Simulation summary

ZrTiPt [I4mm] by PET-OMat-S (machine-learned potential) => B_0 143 GPa
strontium indium sulfide (SrIn2S4) [I422, no. 97] by PET-MAD-S 1.6+D3(BJ) (machine-learned potential) => B_0 37 GPa
bismuth gallium sulfide (BiGaS3) [P21/m, no. 11] by PET-OMAD-S (machine-learned potential) => B_0 23 GPa
Ga3AlP2Bi2 [Amm2] by PET-OMat-S (machine-learned potential) => B_0 51 GPa